Simulation summary

formula  symmetry  system  method  remark  result
chalcopyrite-type zinc tin antimonide  -  Cd_Sn, substitution level 1/8  MS0  doubtful: it includes the strain energy of another functional's geometry  substitution energy E_sub 0.46 eV
(101)-oriented MgTaN2 surface  No. 141  11.5 Å thick film  HSEsol+SOC  -  N(E) within ~0.2 eV of EF 0.186 states/eV per atom
tantalum arsenide (TaAs)  No. 62  -  r2SCAN  -  average volume per atom 17.8 Å³/atom
bismuth phosphide (BiP)  No. 10  V_Bi^0, bismuth-rich, 32 atoms/cell  WC  doubtful: it includes the strain energy of another functional's geometry  formation energy 1.75 eV
ordered K1.5Na0.5FeO4  No. 164  Mn_Fe, substitution level 1/4  MVS  -  M_tot per cell 7 Bohr magnetons; largest single-site spin moment (m_max) 1.593 Bohr magnetons
LiAg3ZrSe4  P-43m  -  TM  -  average volume per atom 25.2 Å³/atom
MgSc2In  No. 63  Cd_In, substitution level 1/12  HSE06  -  N(E) within ~0.4 eV of EF 0.543 states/eV per atom
Al7As6Sb  No. 160  As_i^0, 42-atom cell, chemical potentials of the pure elements  r2SCAN  -  formation energy 2.99 eV
(100)-oriented MgPb4S4Se surface  No. 44  4.1 Å thick film  LDA  -  electron affinity χ 3.12 eV
AuAg4In7  No. 38  V_In^0 (6-fold site), 24-atom cell, chemical potentials of the pure elements  PET-MAD-S 1.6 (machine-learned potential)  -  formation energy 0.73 eV
Sr2MgS2I2  No. 139  -  PBEsol  -  average volume per atom 28.5 Å³/atom
(010)-oriented K2BeO2 surface  No. 14  8.6 Å thick film  HSE06  -  calculated bandgap energy 3.02 eV